Calculations on Na2HgSnSe4 in I-4 with DD-RSH-CAM yield a calculated band gap of 2.50 eV.
With DFT (PBEsol), we obtain for In5P2Bi3 in I-4m2 a calculated band gap of 0.00 eV.
With rev-vdW-DF2, we obtain for Al2B in P6_3/mmc (at the lattice parameters of Al2C) a calculated band gap of 0.00 eV.
Calculations on PbBr3 in C2/m ([100], [010] shear strain component = +2.25%) with r2SCAN+rVV10 yield a calculated band gap of 2.16 eV.